First-principles data

At the PBE0 level, K2B4O7 (P-1) shows a computed smallest valence-to-conduction band separation at the same k-point of 7.34 eV, a ρ of 2.46 g/cc and a decomposition energy (negative if stable) of -17 meV/atom. According to Meep, on r2SCAN+rVV10, Sb$_{3}$Te$_{2}$S (P-3m1) has an extinction ratio of the wire-grid polariser at a wavelength of 193 nm of 6.7 dB and a WGP transmission T (λ = 193 nm) of 20 %. At the phonons alone in r2SCAN, at 300 K level, Y5NiS4 (C2/m) shows an electronic mean free path ℓ at T = 300 K from r²SCAN, with any spin–orbit coupling correction included of 3.9 nm and an electron-phonon resistivity ρ$_{e}$-ph at T = 300 K of 85.84 uOhm cm. According to r2SCAN+rVV10, from the optical spectrum, Sc$_{3}$SbTe$_{2}$ (Immm) has an ω$_{p}$,intra of 4.25 eV. According to an independent-particle absorption spectrum (r2SCAN+U), Mg2MnWO6 (R3, rhombohedral) has a theoretical maximum solar cell efficiency for a film 100 nm thick of 8.2 %. At the r2SCAN meta-GGA level, C4A3 (I-43m) shows an optical dielectric constant of 2.60, a frequency of the lowest Γ-point optical mode of 68 cm⁻¹, a highest phonon frequency at Γ with the non-analytical term correction of 907 cm⁻¹ and a mean infrared-active phonon frequency of 197 cm⁻¹. At the Boltzmann equation in the hybrid HSE06 level, PtVO$_{4}$ (Cmmm) (temperature: 300) (remark: without scattering by spins) shows an orientation-averaged phonon thermal conductivity at 300 K calculated with the HSE06 hybrid functional of 48.07 W/m-K, a lattice thermal conductivity along the least conductive direction at 300 K (BTE, HSE06) of 31.83 W/m-K and a max-to-min anisotropy ratio of the phonon thermal conductivity at 300 K from HSE06 BTE calculations of 2.42. According to a photodiode's simulation (drift-diffusion, with HSE06's gap and AMSET on r2SCAN's bands), ZnHfN$_{2}$ (P3m1) has a η × f$_{3dB}$ of 0.00 GHz and a quantum efficiency under 405 nm illumination of 0.00 %. According to r2SCAN+D4, AgAsS (Pca2$_{1}$) has a volume per atom of 20.2 A^3/atom. According to r2SCAN+U+rVV10, LiMnCl$_{3}$ (C2/m) has a volume per atom of 20.6 A^3/atom. According to r2SCAN meta-GGA, tricalcium borate (R-3c) (temperature: 60) has a r2SCAN-BTE phonon thermal conductivity at 60 K, maximised over all directions of 8.39 W/m-K, an isotopically pure average lattice thermal conductivity at 60 K (r2SCAN, BTE) of 7.64 W/m-K, a τ$_{4ph}$⁻¹/τ$_{tot}$⁻¹ for heat-carrying modes (r2SCAN-BTE, T = 60 K) of 5.2 %, a MFP below which phonons contribute 50% of κ$_{lat}$ at 60 K (r²SCAN, BTE) of 75.5 nm, a lattice contribution to the thermal conductivity along a at 60 K (Boltzmann transport, r2SCAN functional) of 7.15 W/m-K and a κ$_{L}$ along b at 60 K (r2SCAN, phonon BTE) of 7.15 W/m-K. At the linear response in r2SCAN level, Sc$_{3}$TiN$_{4}$ (Cmmm) (spin-orbit: if heavy) shows an electron-phonon coupling strength of 0.31.